1. SrBaRu2O6 (space group P4/mmm): LDA electron spin polarization in an energy window around EF 7.66 %
2. Bi2RuFeO6 (space group R3), biaxial ε∥ = +1%, (0001) plane: GGA-PBEsol electron spin polarization in an energy window around EF 20.15 %, maximum local spin moment 3.605 μB, elastic strain energy 1.710 meV atom⁻¹, average in-plane stress (tensile positive) 2.441 GPa
3. Rb2CrF6 (space group Fm-3m), biaxial ε∥ = +2%, (001) plane: GGA-PBEsol electron spin polarization in an energy window around EF 100 %, maximum local spin moment 1.885 μB, elastic strain energy 0.456 meV atom⁻¹, average in-plane stress (tensile positive) 0.491 GPa
4. MgVO2S (space group P4/mmm): GGA-PBE (remark: doubtful) electron spin polarization in an energy window around EF 72.85 %
5. La2MnAlO6 (space group P4/mmm), at 8 GPa: GGA-PBEsol (remark: doubtful) electron spin polarization in an energy window around EF -57.27 %
6. Ba3TaTi2O9 (space group P4/mmm): r²SCAN (remark: doubtful) electron spin polarization in an energy window around EF 43.41 %
7. TaVNb2S8, two-dimensional structure, isotropic in-plane strain of -1.2%: WC (remark: doubtful) electron spin polarization in an energy window around EF 24.29 %
8. CrWN2 (space group P-6m2): GGA-PBEsol (remark: doubtful) electron spin polarization in an energy window around EF 16.23 %, maximum local spin moment 0.471 μB, relative energy vs. P-62m ordering 52.53 meV atom⁻¹
9. RhCu (space group P-6m2): AM05 (remark: doubtful) electron spin polarization in an energy window around EF -5.26 %
10. VSnSe4, sheet, +2% uniaxial strain along a shortest lattice vector, other dimensions held: GGA-PBE (remark: doubtful) electron spin polarization in an energy window around EF 59.57 %, maximum local spin moment 0.953 μB
11. BiRuO3 (space group R3m): revPBE (remark: doubtful) electron spin polarization in an energy window around EF -38.17 %
12. MnPtNi6 (space group Fm-3m): WC (remark: doubtful) electron spin polarization in an energy window around EF -44.19 %
13. CrTe2 (space group Pa-3): rSCAN (remark: doubtful: differences from other cells or methods may come from unequal k-meshes, smearings or other settings) electron spin polarization in an energy window around EF 10.78 %
14. Ba2VRuO6 (space group P4/mmm), +2.4% [100]/[001] shear strain: r²SCAN (remark: doubtful) electron spin polarization in an energy window around EF 2.99 %
15. Mg4OsN4 (space group P-43m): GGA-PBE electron spin polarization in an energy window around EF -20.55 %, maximum local spin moment 1.044 μB
16. VSn2S6 (space group P-3m1), at 2 GPa: r²SCAN electron spin polarization in an energy window around EF 89.81 %, maximum local spin moment 1.394 μB
17. LaVSe4 (space group P-6m2): LDA electron spin polarization in an energy window around EF 99.19 %, maximum local spin moment 1.840 μB
18. Ni7Ru (space group Fm-3m): GGA-PBEsol electron spin polarization in an energy window around EF -44.51 %, GH 107.7 GPa, Hill-averaged Young's modulus 280.5 GPa, single-crystal elastic constant C11 324.8 GPa, single-crystal elastic constant C12 192.3 GPa, single-crystal elastic constant C44 149.2 GPa
19. TiAl3N4 (space group P-43m): WC (remark: doubtful) electron spin polarization in an energy window around EF 10.90 %
20. Cs2TlVF6 (space group Fm-3m): LDA electron spin polarization in an energy window around EF 100 %, maximum local spin moment 1.786 μB
21. Mo2RhPtAl4 (space group R-3m), at 12 GPa: GGA-PBE (remark: doubtful) electron spin polarization in an energy window around EF -27.88 %
22. Ba2TiRuO6 (space group P4/mmm): GGA-PBEsol (remark: doubtful) electron spin polarization in an energy window around EF 20.26 %, maximum local spin moment 0.280 μB
23. Zr2VPd3Si3 (space group Amm2): GGA-PBE (remark: doubtful) electron spin polarization in an energy window around EF 17.19 %
24. Fe2CoPd (space group P4/mmm), on the lattice of Fe2CoNi: GGA-PBE (remark: doubtful) electron spin polarization in an energy window around EF -9.93 %
25. Sr2ScReO6 (space group Fm-3m), +0.75% biaxial strain in the (001) plane: optB86b-vdW (remark: doubtful) electron spin polarization in an energy window around EF 25.84 %, maximum local spin moment 0.545 μB
26. Ba2SrIrO6 (space group Fm-3m): GGA-PBEsol (remark: not the ground state) electron spin polarization in an energy window around EF 28.42 %
27. Ru5Co (space group P-6m2): GGA-PBEsol electron spin polarization in an energy window around EF -1.62 %
28. SrPbRu2O6 (space group P4/mmm): LAK electron spin polarization in an energy window around EF -67.06 %, maximum local spin moment 1.450 μB
29. MnFePdNi (space group Cmmm), at 1.5 GPa: LDA electron spin polarization in an energy window around EF -13.05 %, maximum local spin moment 2.460 μB
30. HfVN2 (space group P4/mmm): GGA-PBE (remark: doubtful) electron spin polarization in an energy window around EF 51.16 %, maximum local spin moment 1.252 μB
31. Ti3Co3Ge2Si (space group P-62m): GGA-PBE electron spin polarization in an energy window around EF 9.45 %, maximum local spin moment 0.211 μB
32. MgFeO3 (space group R-3): GGA-PBEsol electron spin polarization in an energy window around EF -100 %, maximum local spin moment 1.694 μB